Calculated properties

- tetragonal Ba2PoF2 in No. 139: HSE06 theoretical min. direct gap 2.89 eV, theoretical band gap including spin-orbit coupling 2.14 eV, theoretical lowest direct energy gap with spin–orbit effects 2.16 eV
- orthorhombic Sr3TeSe2 in No. 71: HSE06 theoretical min. direct gap 3.11 eV, theoretical band gap including spin-orbit coupling 2.49 eV, theoretical lowest direct energy gap with spin–orbit effects 2.94 eV
- orthorhombic RbGe2SiP3 in No. 26: r2SCAN+rVV10 theoretical min. direct gap 1.54 eV
- C6H18Cl2N18NiO4 in P3: HSE06 theoretical min. direct gap 5.48 eV
- monoclinic PbTl2Rb2Br6 in No. 12: HSE06 theoretical min. direct gap 3.80 eV, theoretical band gap including spin-orbit coupling 3.11 eV, theoretical lowest direct energy gap with spin–orbit effects 3.21 eV
- trigonal PbCa2Cl6 in No. 162: HSE06 theoretical min. direct gap 5.25 eV, theoretical band gap including spin-orbit coupling 4.27 eV, theoretical lowest direct energy gap with spin–orbit effects 4.34 eV
- hexagonal Ti2MnBa3O9 in No. 186: HSE06 theoretical min. direct gap 3.77 eV
- orthorhombic ScNiAg2F7 in No. 44: HSE06 theoretical min. direct gap 4.07 eV
- trigonal MgBa3Ge2O8 in No. 164: GW (G₀W₀@r2SCAN) theoretical min. direct gap 6.91 eV, QP weight at the VBM 0.77, Z(CBM) 0.84, theoretical band gap including spin-orbit coupling 6.76 eV, theoretical lowest direct energy gap with spin–orbit effects 6.87 eV
- PrCdSbO in P4/nmm: HSE06 (remark: 4f levels left out) theoretical min. direct gap 1.69 eV, theoretical band gap including spin-orbit coupling 0.97 eV, theoretical lowest direct energy gap with spin–orbit effects 1.48 eV
- monoclinic TiK2F8 in No. 12: HSE06 theoretical min. direct gap 5.83 eV, theoretical band gap including spin-orbit coupling 5.82 eV
- triclinic C22H28N2O6 in No. 2: HSE06 theoretical min. direct gap 3.18 eV, theoretical band gap including spin-orbit coupling 3.10 eV
- trigonal K2FeAs2O8 in No. 147: HSE06 theoretical min. direct gap 1.67 eV
- Mg2Cr3O8 in P63mc: r2SCAN+U theoretical min. direct gap 0.64 eV
- monoclinic ZnRb2SbH in No. 11: HSE06 theoretical min. direct gap 2.26 eV, theoretical band gap including spin-orbit coupling 2.22 eV, theoretical lowest direct energy gap with spin–orbit effects 2.22 eV
- hexagonal WSi2 in P6222: GW (G₀W₀@HSE06) theoretical min. direct gap 0.95 eV, QP weight at the VBM 0.79, Z(CBM) 0.80, theoretical band gap including spin-orbit coupling 0.29 eV, theoretical lowest direct energy gap with spin–orbit effects 0.92 eV [expt.: WSi2 (hexagonal, P6222): band gap = 0.4 eV (film, resistivity vs temperature)]
- KNaPdCl6 in P312: r2SCAN+rVV10 theoretical min. direct gap 1.82 eV
- Cd3Ga2Cl8 in C2/m: HSE06 theoretical min. direct gap 3.85 eV, theoretical band gap including spin-orbit coupling 3.57 eV
- hexagonal AcSeF in No. 194: HSE06 theoretical min. direct gap 3.01 eV, theoretical band gap including spin-orbit coupling 2.81 eV, theoretical lowest direct energy gap with spin–orbit effects 2.81 eV
- NiNpCl6 in P-31m: HSE06 theoretical min. direct gap 3.42 eV
- triclinic Cd2CP2O6Cl2·5H2O in No. 2: r2SCAN+rVV10 theoretical min. direct gap 4.53 eV
- orthorhombic BaCsAs in No. 62: HSE06 theoretical min. direct gap 1.82 eV, theoretical band gap including spin-orbit coupling 1.82 eV
- NiCoGaO4 in P4122: r2SCAN+U theoretical min. direct gap 2.36 eV
- C16H11BrCl2O2 in P-1: HSE06 theoretical min. direct gap 3.00 eV, theoretical band gap including spin-orbit coupling 2.96 eV
- monoclinic C8H7Br2NO in No. 14: HSE06 theoretical min. direct gap 2.97 eV, theoretical band gap including spin-orbit coupling 2.94 eV
- hexagonal BiBaLi in No. 194: r2SCAN+rVV10 theoretical min. direct gap 1.03 eV, theoretical band gap including spin-orbit coupling 0.38 eV
- monoclinic HfCu2Te2Se in No. 12: HSE06 theoretical min. direct gap 0.74 eV, theoretical band gap including spin-orbit coupling 0.45 eV, theoretical lowest direct energy gap with spin–orbit effects 0.66 eV
- monoclinic NpBr6Cl in No. 12: HSE06 theoretical min. direct gap 1.68 eV
- rhombohedral Cs2ClF in No. 166: HSE06 theoretical min. direct gap 6.47 eV, theoretical band gap including spin-orbit coupling 6.42 eV
- trigonal ZrUBaS6 in No. 163: r2SCAN+rVV10 theoretical min. direct gap 1.26 eV, theoretical band gap including spin-orbit coupling 1.05 eV
- rhombohedral Ga3PdNa3O8 in No. 166: HSE06 theoretical min. direct gap 3.99 eV, theoretical band gap including spin-orbit coupling 3.51 eV
- tetragonal Mn4Ho8Ba5O21 in No. 87: HSE06 (remark: 4f levels left out) theoretical min. direct gap 3.34 eV